Simulation summary

RPBE//rev-vdW-DF2 run on the reaction CH3N(CH3)CH2CHN(CH3)CH3* → CH3N(CH3)CH2CHN(CH2)CH3* + H* on Al/Co-terminated CoAl(110) (remark: not checked against measurements) finished: reaction energy with each species adsorbed separately = -0.41 eV
RPBE//rev-vdW-DF2 run on dissociation step *CH2C → *CH2 + *C on the (321) facet of Mo (remark: not checked against measurements) finished: reaction energy with each species adsorbed separately = 0.16 eV
optB88-vdW//rev-vdW-DF2 run on the reaction cyclo[C(C)CHCHC(CC)CHCH]* + O* → cyclo[C(C)CCHC(CC)CHCH]* + OH* on Ru(0001) (remark: not checked against measurements) finished: reaction energy with each species adsorbed separately = 1.19 eV
rev-vdW-DF2 run on CH3NH* dissociation to CH2NH* + H* on the NiAl(110) surface exposing both Al and Ni (remark: not checked against measurements) finished: reaction energy with each species adsorbed separately = 0.42 eV
HSE06-D3(BJ)//r²SCAN+rVV10 run on amorphous HfO2 with 6.7 OH per nm², reaction O-H* + HfCp(NMe2)3 → O-Hf(C5H5)(NMe2)2* + HNMe2 (HfCp(NMe2)3 = (cyclopentadienyl)tris(dimethylamido)hafnium) at a full inhibitor layer of aniline (bound by aniline + OH* → C6H6N* + H2O; 4.2 per nm²), less one molecule per cell,, 1.19 nm² cell (remark: not checked against measurements; a surface atom is drawn up, over an unknown barrier; one patch of a glass that a learned potential made) finished: adsorbed-product state energy with respect to the isolated reactants = 0.24 eV, ΔE_rxn (separated reactants → separated products) = 0.26 eV
rev-vdW-DF2 run on surface step WCl* + H* → W* + HCl* on the W(110) surface (remark: this method puts whole depositions too far uphill) finished: reaction energy with each species adsorbed separately = 2.34 eV
optB88-vdW//r²SCAN+rVV10 run on amorphous SiO2 with 4.1 OH/nm², reaction O-H* + Ru(EtCp)2 → O-Ru(EtCp)* + EtCpH (Ru(EtCp)2 = bis(ethylcyclopentadienyl)ruthenium) at a full inhibitor layer of butyltrihydroxysilane (bound by Si(nBu)(OH)3 + H* → SiC4H11O2* + H2O; 2.8 per nm²), less one molecule per cell,, 1.45 nm² surface unit cell (remark: not checked against measurements; one patch of a glass that a learned potential made; the separated products may be too high; the slab has a lower form) finished: ΔE_rxn (separated reactants → separated products) = 1.11 eV
optB88-vdW//r²SCAN+rVV10 run on amorphous TiO2 with 4.1 OH/nm², reaction HfCp2Me2 → Hf(C5H5)2Me* + Me* (HfCp2Me2 = bis(cyclopentadienyl)dimethylhafnium), 1.46 nm² surface unit cell (remark: not checked against measurements; one patch of a glass that a learned potential made) finished: adsorbed-product state energy with respect to the isolated reactants = -1.65 eV
RPBE//rev-vdW-DF2 run on the reaction TiCl* + H* → Ti* + HCl* on Si-terminated C49-TiSi2(021) (axes a < c < b) (remark: this method puts whole depositions too far uphill) finished: reaction energy with each species adsorbed separately = 2.19 eV
rev-vdW-DF2 run on the reaction MoCl5* + SiI3* → MoCl4* + SiClI3* on Si-terminated tetragonal MoSi2(112) (remark: this method puts whole depositions too far uphill; an adsorbate has partly split) finished: reaction energy with each species adsorbed separately = -0.16 eV
optB88-vdW//r²SCAN+rVV10 run on Si(100)-(2×1), with one Cl on each dimer atom, reaction Cl* + SiH3Cl → H* + SiH2Cl2, 1.18 nm² cell (remark: not checked against measurements) finished: adsorbed-product state energy with respect to the isolated reactants = -0.40 eV, ΔE_rxn (separated reactants → separated products) = -0.03 eV, desorption energy E_des of the gas-phase product = 0.37 eV
r²SCAN+rVV10//rev-vdW-DF2 run on CNH* dissociation to CN* + H* over the Ru/Si-terminated CsCl-type RuSi(110) slab (remark: not checked against measurements) finished: reaction energy with each species adsorbed separately = 0.44 eV
r²SCAN+rVV10 run on bare (100) face of TiN, reaction Mo(C6H6)2 → C12H11Mo* + H* (by C-H scission, on the surface's metal atoms) at a full inhibitor layer of bis(dimethylamino)dimethylsilane (bound by SiMe2(NMe2)2 → SiC4H12N* + C2H6N*; 1.1 per nm²), 1.78 nm² surface unit cell (remark: not checked against measurements; a structure isn't fully relaxed) finished: adsorbed-product state energy with respect to the isolated reactants = 0.92 eV
r²SCAN+rVV10//rev-vdW-DF2 run on CHCHO(a) → HCO(a) + CH(a) on the rhodium (211) surface (remark: not checked against measurements; the slab's lower magnetic state isn't used) finished: reaction energy with each species adsorbed separately = -0.71 eV